We ran PET-OMat-S (machine-learned potential) on Ga2Al5P4As3 in R3m and found that its elastic constant C44 is 38.15 GPa, its Poisson's ratio (Hill average) is 0.252, its Vickers hardness (empirical estimate) is 6.536 GPa, its longitudinal speed of sound in a polycrystal is 6.237 km/s, its transverse speed of sound in a polycrystal is 3.590 km/s and its elastic Debye temperature is 423.6 K. We ran HSE03 on ZrAuCuIn in F-43m and found that its elastic constant C44 is 66.49 GPa and its Poisson's ratio (Hill average) is 0.362. When Sc3Ag2Zn in P4/mmm is calculated with MACE-MPA-0 (machine-learned potential), the elastic constant C44 is 49.62 GPa, the Poisson's ratio (Hill average) is 0.285, the longitudinal speed of sound in a polycrystal is 4.437 km/s, the transverse speed of sound in a polycrystal is 2.432 km/s and the elastic Debye temperature is 298.0 K. We ran MACE-MPA-0 (machine-learned potential) on Zr4AgGa in I422 and found that its elastic constant C44 is 38.45 GPa, its Poisson's ratio (Hill average) is 0.383, its longitudinal speed of sound in a polycrystal is 4.030 km/s, its transverse speed of sound in a polycrystal is 1.754 km/s and its elastic Debye temperature is 212.9 K. We ran PET-OMat-S+D3(BJ) (machine-learned potential) on CsScTe2 in R3m and found that its elastic constant C44 is 20.56 GPa, its Poisson's ratio (Hill average) is 0.257, its longitudinal speed of sound in a polycrystal is 3.297 km/s, its transverse speed of sound in a polycrystal is 1.886 km/s and its elastic Debye temperature is 191.0 K. When Zr4SbC2As in P-6m2 is calculated with DFT (PBEsol), the elastic constant C44 is 122.9 GPa, the Poisson's ratio (Hill average) is 0.280, the longitudinal speed of sound in a polycrystal is 6.033 km/s, the transverse speed of sound in a polycrystal is 3.336 km/s and the elastic Debye temperature is 432.6 K. We ran DFT (PBEsol) on scheelite-type yttrium orthovanadate and found that its elastic constant C44 is 58.33 GPa, its highest zone-centre vibration of the computed cell is 830.1 cm⁻¹, its Poisson's ratio (Hill average) is 0.326, its longitudinal speed of sound in a polycrystal is 6.957 km/s, its transverse speed of sound in a polycrystal is 3.535 km/s and its elastic Debye temperature is 520.6 K. Experiment gives YVO4 (I41/amd) a Poisson's ratio of 0.33 (single crystal, Nd-doped). We ran PET-OMat-S (machine-learned potential) on CdHgBe2Te4 in P3m1 and found that its elastic constant C44 is 15.76 GPa, its Poisson's ratio (Hill average) is 0.307, its longitudinal speed of sound in a polycrystal is 3.328 km/s, its transverse speed of sound in a polycrystal is 1.755 km/s and its elastic Debye temperature is 189.5 K. When ScZrLiZn in P4mm is calculated with MACE-MPA-0 (machine-learned potential) (remark: doubtful: it relaxed to a cell whose proportions differ from the given one's by over 8%), the elastic constant C44 is 49.55 GPa and the Poisson's ratio (Hill average) is 0.269. We ran MACE-MPA-0 (machine-learned potential) on SrRhGa in P4/nmm and found that its elastic constant C44 is 21.94 GPa, its Poisson's ratio (Hill average) is 0.208, its longitudinal speed of sound in a polycrystal is 3.171 km/s, its transverse speed of sound in a polycrystal is 1.925 km/s and its elastic Debye temperature is 217.5 K. We ran PET-OMAD-S (machine-learned potential) on magnesium metagermanate ilmenite and found that its elastic constant C44 is 81.64 GPa, its highest zone-centre vibration of the computed cell is 682.0 cm⁻¹, its Poisson's ratio (Hill average) is 0.269, its longitudinal speed of sound in a polycrystal is 7.817 km/s, its transverse speed of sound in a polycrystal is 4.396 km/s and its elastic Debye temperature is 680.7 K. As measured, MgGeO3 (R-3) has a longitudinal speed of sound of 7.97 km/s (ilmenite structure, polycrystal) and a transverse speed of sound of 4.21 km/s (ilmenite structure, polycrystal). When Al4AsSe3 in I4/mmm is calculated with SevenNet-0 (machine-learned potential), the elastic constant C44 is 23.41 GPa, the Poisson's ratio (Hill average) is 0.309, the longitudinal speed of sound in a polycrystal is 5.114 km/s, the transverse speed of sound in a polycrystal is 2.689 km/s and the elastic Debye temperature is 337.9 K. We ran GFN1-xTB (tight binding) on In5P4Sb in I-4 and found that its elastic constant C44 is 26.53 GPa, its Poisson's ratio (Hill average) is 0.358, its Vickers hardness (empirical estimate) is 2.999 GPa, its longitudinal speed of sound in a polycrystal is 4.280 km/s, its transverse speed of sound in a polycrystal is 2.013 km/s and its elastic Debye temperature is 222.7 K. When Sn2GePb5 in P3m1 is calculated with HSE06 hybrid DFT, the elastic constant C44 is 14.38 GPa, the Poisson's ratio (Hill average) is 0.303, the longitudinal speed of sound in a polycrystal is 2.736 km/s, the transverse speed of sound in a polycrystal is 1.453 km/s and the elastic Debye temperature is 144.5 K. We ran PET-MAD-S 1.6 (machine-learned potential) on CsLi2Sb in R-3m and found that its elastic constant C44 is 4.69 GPa, its Poisson's ratio (Hill average) is 0.216, its longitudinal speed of sound in a polycrystal is 3.131 km/s, its transverse speed of sound in a polycrystal is 1.884 km/s and its elastic Debye temperature is 194.6 K. We ran MACE-MPA-0 (machine-learned potential) on Na2YAgBr6 in R3 and found that its elastic constant C44 is 2.25 GPa, its highest zone-centre vibration of the computed cell is 190.7 cm⁻¹, its Poisson's ratio (Hill average) is 0.360, its longitudinal speed of sound in a polycrystal is 2.050 km/s, its transverse speed of sound in a polycrystal is 0.958 km/s and its elastic Debye temperature is 99.38 K.